Calculations on B2 strontium oxide with WC (remark: doubtful: it includes the strain energy of another functional's geometry) yield an E − E_rocksalt of 371.9 meV/atom. Calculations on barium oxide (F-43m, no. 216) with rigid-ion Morse (force field) yield an E − E_rocksalt of 351.1 meV/atom.